Simulation summary

1. TaWS2Se2 (P3m1, #156): LDA DOS near EF (about ±0.4 eV) 0.369 states/eV per atom
2. HfNb3C2N2 (P-6m2), S substituting for N, 1 in 8: r2SCAN substitution energy E_sub 2.53 eV
3. rhombohedral germanium selenide (R3m, #160), two-dimensional (2D) nanosheet, 1 layer: PET-OMat-S (machine-learned potential) (remark: doubtful: it includes the strain energy of another functional's geometry) enthalpy of formation -0.19 eV per atom
4. HfZrSe2Te2 (P-3m1), Ti substituting for Hf, 1 in 4: rev-vdW-DF2 (remark: doubtful) DOS near EF (about ±0.4 eV) 0.294 states/eV per atom
5. BaCd2Sb2 (10-11) surface (P-3m1, #164), 11.0 Å film: PBEsol CBM depth below vacuum 3.30 eV
6. chalcopyrite AgInSe2 (I-42d), neutral Ag vacancy, 32-atom cell, from the pure elements: PBE+D3(BJ) (remark: doubtful: it includes the strain energy of another functional's geometry) formation energy 0.73 eV
7. titanium dioxide(B) (C2/m, #12), (100) slab, 17.3 Å film: LDA average nearest-neighbor distance 1.833 Å, slab thickness between the outermost nuclei 15.81 Å, separation of the closest pair of atoms 1.729 Å
8. B3P2Sb (11-20) surface (P3m1, #156), 10.2 Å film: PBE+D2 calculated band gap Eg 0.00 eV
9. Al2SbP (P-4m2): PBE direction-averaged hole mass mh (harmonic mean) 0.242 m_e
10. Zr3TaSe8 (P2/m), sheet, 1 layer: optB88-vdW (remark: doubtful: it includes the strain energy of another functional's geometry) enthalpy of formation -1.16 eV per atom
11. SrSn3 (Pm-3m): PBE V/N 29.0 Å³ per atom
12. AuGa (010) surface (Pnma, #62), 3.7 Å film: RPBE (remark: doubtful: it includes the strain energy of another functional's geometry) surface energy σ 0.54 J m⁻²
13. ordered Sn0.375Si0.625 (Pm, #6): LDA V/N 24.3 Å³ per atom
14. CuZnCdScS4 (I-4, #82): SCAN (remark: doubtful: it includes the strain energy of another functional's geometry) E_mix (ref. CuZn2ScS4 and CuCd2ScS4, both I-42m) 0.318 meV/atom
15. Fe (I4/mmm), neutral Fe vacancy, 32-atom cell, from the pure elements: PET-OMat-S (machine-learned potential) (remark: doubtful) formation energy 1.87 eV [experiment: Fe (α, Im-3m): vacancy formation energy 1.6 eV (ferromagnetic)]
16. Co2ZrSi2 (100) surface (I4/mmm, #139), 7.4 Å film: PBEsol average nearest-neighbor distance 2.322 Å, slab thickness between the outermost nuclei 5.848 Å, separation of the closest pair of atoms 2.188 Å
17. MgZn2O3 (C2, #5): PBEsol V/N 11.8 Å³ per atom
18. ZrTi2N3 (P-3m1), (10-10) surface, 8.0 Å film: PET-OMAD-S (machine-learned potential) surface energy σ 2.96 J m⁻²
19. ordered Ga0.25Al0.75As0.75Sb0.25 (010) surface (Cm, #8), 10.2 Å film: PBE0@PBE CBM depth below vacuum 3.94 eV
20. tetragonal tungsten disilicide (001) surface, 3.9 Å film: PET-MAD-S 1.6 (machine-learned potential) surface energy σ 2.08 J m⁻²
21. TiPd2Te4Se2 (P3m1, #156): PBE+D3(BJ) DOS near EF (about ±0.4 eV) 0.497 states/eV per atom
22. Cs3As2I9 (P-3m1, #164): PBEsol enthalpy of formation -1.21 eV per atom
23. ordered Sn0.5Si0.25Ge0.25O2 (Pm, #6): rigid-ion Morse (force field) V/N 10.4 Å³ per atom
24. Co3NiGeSi3 (R3, #146), neutral vacancy on the germanium sublattice, 32-atom cell, from the pure elements: SCAN (remark: doubtful: it includes the strain energy of another functional's geometry) formation energy 0.95 eV
25. γ-InSe (R3m), sheet, 1 layer: LDA enthalpy of formation -0.44 eV per atom
26. orpiment (arsenic trisulfide), two-dimensional (2D) nanosheet, 2 layers: r²SCAN+D3(BJ) average nearest-neighbor distance 2.263 Å, z_max − z_min of the atomic positions 7.582 Å, avg. interlayer spacing 4.879 Å
27. In (indium) (Fm-3m, #225), (110) slab, 9.8 Å film: r²SCAN+D4 DOS near EF (about ±0.2 eV) 0.555 states/eV per atom
28. CaGa2P2 (11-20) surface (P63/mmc, #194), 7.7 Å film: PET-MAD-S 1.6+D3(BJ) (machine-learned potential) surface energy σ 1.09 J m⁻²
29. NbWS4 (Pm, #6), two-dimensional (2D) nanosheet, 2 layers: LDA work function 6.26 eV
30. C15 TaCo2, nickel-for-cobalt substitution, 1 in 16: PBE DOS near EF (about ±0.4 eV) 1.427 states/eV per atom, spin polarization ratio near the Fermi energy -11.29 %, net spin magnetisation per cell 4.247 Bohr magnetons, maximum local spin moment 0.341 Bohr magnetons
31. ordered Hf0.5Ti0.5O2 (Pc, #7), neutral vacancy on the oxygen sublattice (next to 2 Hf and 2 Ti), 24-atom cell, from the pure elements: PBEsol (remark: doubtful) formation energy 5.65 eV
32. CaSO4 (P6222), neutral S interstitial, 36-atom cell: HSE06 calculated largest gap near EF 2.605 eV, calculated highest occupied to lowest unoccupied eigenvalue gap 1.897 eV